Within RPBE, CoAl [Pm-3m] ((110) biaxial tension, equal in-plane strains, zero out-of-plane normal stress) (remark: not checked against measurements) is found to have an ideal biaxial strength (first peak of the true stress) of 21.3 GPa and an engineering biaxial strain at the peak stress of 12 %.